First-principles data

Calculations on Mn2Fe4AlIn5 [No. 139] with r2SCAN yield a density of states within about 0.4 eV of the Fermi level of 0.580 states/eV per atom, a spin polarisation near the Fermi level of -58.03 %, a highest zone-centre vibration of the computed cell of 285.3 cm⁻¹ and a largest spin moment on one atom of 3.868 μB.
Calculations on Lu2In [No. 194] (at the lattice parameters of Y2In) with HSE06 yield a lowest optical phonon at the zone centre (negative if imaginary) of 47.49 cm⁻¹.
With r2SCAN, we obtain for Ag4TiTe4 [No. 121] a lowest optical phonon at the zone centre (negative if imaginary) of 30.90 cm⁻¹.
With PBEsol, we obtain for TaMoAu2 [No. 65] a lowest optical phonon at the zone centre (negative if imaginary) of 61.19 cm⁻¹.
With HSE06, we obtain for A15 trichromium silicide (-2.4% (001) biaxial strain) (remark: without LO-TO splitting) a top optical phonon of 485 cm⁻¹.
Calculations on YFe2Ga2C [P4/mmm] (+3% biaxial strain in the (001) plane, other dimensions held) with PET-OMat-S (machine-learned potential) (remark: without LO-TO splitting) yield a top optical phonon of 413 cm⁻¹.
Calculations on AgSn2 [Fm-3m] (-1.6% biaxial strain in the (111) plane) with PET-OMAD-S (machine-learned potential) yield an energy relative to the unstrained cell of -0.111 meV/atom and a mean in-plane stress, positive in tension of -0.172 GPa.
Calculations on CsRbAu2Te2Se4 [C2] (+0.5% uniaxial strain along [100]) with rev-vdW-DF2 yield a calculated smallest direct gap of 1.201 eV.